First-principles data

At the r²SCAN+rVV10+SOC level, the point defect Pb_{Ga} in ordered In0.5Ga0.5P0.5Sb0.5 in No. 156 (under +2% of biaxial strain in the (0001) plane (on the ordered crystal's own axes), 1 in 9) shows a density of states within about 0.4 eV of the Fermi level of 0.166 states/eV per atom.